At the r2SCAN meta-GGA level, Ga8O5(BO4)(BO3)3 (Cm, no. 8) shows a mean atomic volume of 11 Å³/atom.

At the HSE06 hybrid DFT level, Al8SnO14 (Pmc2_1, no. 26) shows a calculated band-gap energy of 2.8 eV.

At the r2SCAN meta-GGA level, Ca3Y2Si3O12 (Ia-3d) shows a compression modulus of 127 GPa.

According to r²SCAN+rVV10, NbAs (I4_1md, no. 109) has a density ρ of 7.99 g cm⁻³, an energy relative to the most stable decomposition products of -118 meV per atom, a cohesive energy of the solid of 5.73 eV atom⁻¹ and a density of states at the Fermi energy of 0.06 per eV per atom. Experimentally, it has a density of 7.93 g/cm³ (tetragonal).